Relaxed structures from a DFT study of Mo(CO)6 adsorbed on bare AlN(10-10)

They can include metastable forms and reference structures, such as a clean host or a free molecule. Learned potentials proposed many of the starting structures, and made any amorphous part.

A slab (Al48C6MoN48O6), relaxed in r2SCAN+rVV10 with the first 48 atoms held:
109
Lattice="10.556 0 0 -4.6852 8.7729 0 0 0 30" pbc="T T F"
N 8.3 0.931 5.001
N 0.482 2.393 5
N 3.22 3.856 5
N 5.958 5.318 5
N -1.861 6.78 5
N 0.877 8.242 5
Al 1.306 0.851 5.201
Al 4.044 2.313 5.201
Al 6.782 3.775 5.202
Al -1.037 5.237 5.201
Al 1.701 6.699 5.201
Al 4.439 8.161 5.201
Al 6.656 0.716 5.763
N 3.024 0.928 5.84
Al -1.162 2.178 5.763
N 5.762 2.39 5.841
Al 1.576 3.64 5.763
N -2.057 3.853 5.841
Al 4.313 5.102 5.763
N 0.681 5.315 5.84
Al -3.505 6.564 5.763
N 3.419 6.777 5.84
Al -0.767 8.026 5.763
N -4.399 8.239 5.84
N 6.92 0.221 7.64
N -0.898 1.683 7.64
N 1.84 3.146 7.64
N 4.577 4.608 7.64
N -3.241 6.07 7.64
N -0.503 7.532 7.64
Al -0.009 0.019 7.68
Al 2.728 1.482 7.68
Al 5.466 2.944 7.681
Al -2.352 4.406 7.681
Al 0.386 5.868 7.68
Al 3.123 7.33 7.68
Al 5.277 0.003 8.512
N 1.644 0.218 8.535
Al 8.015 1.465 8.512
N 4.381 1.681 8.535
Al 0.197 2.927 8.512
N 7.119 3.143 8.536
Al 2.934 4.389 8.512
N -0.699 4.605 8.535
Al 5.673 5.851 8.512
N 2.038 6.067 8.535
Al -2.146 7.314 8.512
N 4.777 7.529 8.535
Al 1.362 0.74 10.331
N 8.29 0.958 10.305
Al 4.107 2.217 10.328
N 0.475 2.421 10.324
N 3.187 3.881 10.329
Al -0.971 5.127 10.339
N 5.944 5.333 10.34
Al 1.754 6.588 10.342
N -1.855 6.797 10.316
Al 4.481 8.042 10.327
N 0.867 8.258 10.317
Al 6.85 3.666 10.353
Al 6.629 0.767 11.174
N 3.016 0.956 11.172
Al -1.169 2.214 11.194
N 5.743 2.436 11.21
Al 1.55 3.655 11.248
N -2.051 3.902 11.249
Al 4.284 5.114 11.208
Al -3.493 6.579 11.189
N 3.386 6.785 11.239
Al -0.782 8.071 11.196
N 6.149 8.221 11.159
N 0.664 5.347 11.274
N 9.649 1.562 12.934
N 6.952 0.235 12.955
Al 2.874 1.475 12.989
N 1.881 3.121 13.034
N 4.54 4.586 13.049
Al 0.297 5.9 13.036
Al 3.152 7.367 13.05
N -0.554 7.576 13.019
Al 5.797 8.648 12.957
Al 5.486 2.902 13.101
Al -2.327 4.38 13.103
N -3.197 6.116 13.063
Al 7.973 1.598 13.645
Al 5.629 5.917 13.675
Al 5.298 0.081 13.839
N 1.523 0.417 13.789
N 4.434 1.64 13.853
Al 0.548 2.143 13.914
N 7.141 3.151 13.851
Al 2.891 4.395 13.882
N 4.775 7.448 13.857
Al -2.245 7.558 13.853
N -0.678 4.63 13.978
N 1.975 6.125 14.002
C -0.247 4.206 15.184
C 1.443 6.644 15.235
O 1.251 7.918 15.26
O -0.129 2.898 15.366
O -1.87 7.089 15.634
O 3.04 4.074 15.714
C -1.02 6.516 16.26
C 2.139 4.503 16.399
Mo 0.511 5.47 16.849
C -0.457 4.207 18.167
C 1.127 6.746 18.35
O -0.989 3.446 18.831
O 1.452 7.506 19.139

A slab (Al48C6MoN48O6), relaxed in r2SCAN+rVV10 with the first 48 atoms held:
109
Lattice="10.556 0 0 -4.6852 8.7729 0 0 0 30" pbc="T T F"
N 8.3 0.931 5.001
N 0.482 2.393 5
N 3.22 3.856 5
N 5.958 5.318 5
N -1.861 6.78 5
N 0.877 8.242 5
Al 1.306 0.851 5.201
Al 4.044 2.313 5.201
Al 6.782 3.775 5.202
Al -1.037 5.237 5.201
Al 1.701 6.699 5.201
Al 4.439 8.161 5.201
Al 6.656 0.716 5.763
N 3.024 0.928 5.84
Al -1.162 2.178 5.763
N 5.762 2.39 5.841
Al 1.576 3.64 5.763
N -2.057 3.853 5.841
Al 4.313 5.102 5.763
N 0.681 5.315 5.84
Al -3.505 6.564 5.763
N 3.419 6.777 5.84
Al -0.767 8.026 5.763
N -4.399 8.239 5.84
N 6.92 0.221 7.64
N -0.898 1.683 7.64
N 1.84 3.146 7.64
N 4.577 4.608 7.64
N -3.241 6.07 7.64
N -0.503 7.532 7.64
Al -0.009 0.019 7.68
Al 2.728 1.482 7.68
Al 5.466 2.944 7.681
Al -2.352 4.406 7.681
Al 0.386 5.868 7.68
Al 3.123 7.33 7.68
Al 5.277 0.003 8.512
N 1.644 0.218 8.535
Al 8.015 1.465 8.512
N 4.381 1.681 8.535
Al 0.197 2.927 8.512
N 7.119 3.143 8.536
Al 2.934 4.389 8.512
N -0.699 4.605 8.535
Al 5.673 5.851 8.512
N 2.038 6.067 8.535
Al -2.146 7.314 8.512
N 4.777 7.529 8.535
Al 1.363 0.735 10.33
N 8.286 0.945 10.332
Al 4.095 2.2 10.316
N 0.473 2.408 10.319
Al 6.837 3.666 10.329
N 3.211 3.889 10.317
Al -0.969 5.153 10.327
N 5.946 5.342 10.322
N -1.893 6.809 10.322
Al 4.496 8.05 10.34
N 0.867 8.247 10.332
Al 1.775 6.586 10.367
Al 6.638 0.7 11.217
N 3.002 0.941 11.189
Al -1.185 2.236 11.163
N 5.764 2.369 11.162
Al 1.544 3.694 11.189
N -2.063 3.886 11.169
Al 4.309 5.149 11.207
N 0.664 5.356 11.217
Al 7.029 6.575 11.239
Al -0.785 8.036 11.221
N 3.432 6.839 11.291
N 6.133 8.266 11.252
Al 5.377 2.795 12.945
N 4.583 4.504 12.949
Al 10.474 0.105 12.985
Al 2.789 1.536 12.969
N 9.572 1.742 13
N 1.86 3.156 12.978
Al -2.182 4.411 12.987
N -3.204 6.017 13.018
N -0.547 7.5 13.017
N 6.918 0.233 13.149
Al 0.408 5.835 13.117
Al 3.166 7.304 13.182
Al 7.863 1.724 13.675
Al 2.903 4.508 13.666
N 1.591 0.324 13.809
N 4.364 1.618 13.821
N 7.004 3.327 13.795
Al 5.153 0.015 13.913
Al 0.213 2.971 13.872
N -0.633 4.548 13.876
Al 6.052 5.03 13.94
N 2.073 6.055 13.875
Al -2.207 7.329 13.868
N 4.867 7.685 14.083
C 1.3 0.733 15.137
C 5.588 7.122 15.05
O 0.742 1.882 15.277
O 5.347 5.846 15.352
O -0.053 8.179 15.699
C -1.228 7.908 15.888
Mo -3.084 7.838 16.453
C -3.058 5.911 17.174
O 7.537 4.817 17.504
C 5.842 8.607 17.499
O 9.678 0.375 18.029
C -2.107 8.499 18.062
O 3.142 0.119 18.98

A slab (Al48C6MoN48O6), relaxed in r2SCAN+rVV10 with the first 48 atoms held:
109
Lattice="10.556 0 0 -4.6852 8.7729 0 0 0 30" pbc="T T F"
N 8.3 0.931 5.001
N 0.482 2.393 5
N 3.22 3.856 5
N 5.958 5.318 5
N -1.861 6.78 5
N 0.877 8.242 5
Al 1.306 0.851 5.201
Al 4.044 2.313 5.201
Al 6.782 3.775 5.202
Al -1.037 5.237 5.201
Al 1.701 6.699 5.201
Al 4.439 8.161 5.201
Al 6.656 0.716 5.763
N 3.024 0.928 5.84
Al -1.162 2.178 5.763
N 5.762 2.39 5.841
Al 1.576 3.64 5.763
N -2.057 3.853 5.841
Al 4.313 5.102 5.763
N 0.681 5.315 5.84
Al -3.505 6.564 5.763
N 3.419 6.777 5.84
Al -0.767 8.026 5.763
N -4.399 8.239 5.84
N 6.92 0.221 7.64
N -0.898 1.683 7.64
N 1.84 3.146 7.64
N 4.577 4.608 7.64
N -3.241 6.07 7.64
N -0.503 7.532 7.64
Al -0.009 0.019 7.68
Al 2.728 1.482 7.68
Al 5.466 2.944 7.681
Al -2.352 4.406 7.681
Al 0.386 5.868 7.68
Al 3.123 7.33 7.68
Al 5.277 0.003 8.512
N 1.644 0.218 8.535
Al 8.015 1.465 8.512
N 4.381 1.681 8.535
Al 0.197 2.927 8.512
N 7.119 3.143 8.536
Al 2.934 4.389 8.512
N -0.699 4.605 8.535
Al 5.673 5.851 8.512
N 2.038 6.067 8.535
Al -2.146 7.314 8.512
N 4.777 7.529 8.535
Al 1.359 0.746 10.336
N 8.293 0.963 10.329
Al 4.106 2.209 10.335
N 0.473 2.421 10.331
Al 6.838 3.661 10.335
N 3.192 3.874 10.325
Al -0.975 5.129 10.32
N 5.945 5.341 10.328
Al 1.763 6.593 10.327
N -1.862 6.798 10.314
Al 4.484 8.049 10.34
N 0.865 8.258 10.322
Al 6.628 0.759 11.197
N 3.006 0.956 11.187
Al -1.152 2.21 11.23
N 5.747 2.428 11.208
N -2.057 3.892 11.209
Al 4.288 5.113 11.197
N 0.68 5.331 11.221
Al -3.512 6.61 11.183
N 3.385 6.786 11.241
Al -0.796 8.076 11.198
N 6.138 8.255 11.193
Al 1.567 3.635 11.257
Al 0.342 5.93 12.928
N 6.954 0.222 12.997
Al 2.865 1.432 13.027
N 9.691 1.617 13.031
Al 8.117 4.419 12.978
N 4.557 4.583 13.011
N -3.242 6.129 13.019
N -0.552 7.556 13.001
Al 5.832 8.673 13.026
Al 5.484 2.891 13.096
N 1.894 3.103 13.056
Al 3.154 7.351 13.062
Al 7.978 1.602 13.664
O -0.761 4.697 13.656
Al 5.607 5.924 13.673
N 4.45 1.617 13.85
N 7.154 3.165 13.827
Al 5.285 0.04 13.87
N 1.557 0.377 13.894
Al 2.941 4.361 13.89
N 4.766 7.46 13.876
N 1.953 6.057 13.978
Al -2.205 7.449 13.962
Al 0.583 2.215 14.067
C -0.641 4.401 15.097
C 1.396 6.516 15.232
O 1.119 7.768 15.284
N -0.078 3.319 15.464
O -1.706 6.557 15.46
O 3.443 4.116 15.646
C -0.96 5.607 15.929
C 2.551 4.476 16.413
Mo 0.846 5.151 16.854
C 1.367 6.71 17.982
C 0.583 4.034 18.606
O 1.662 7.637 18.587
O 0.503 3.452 19.581
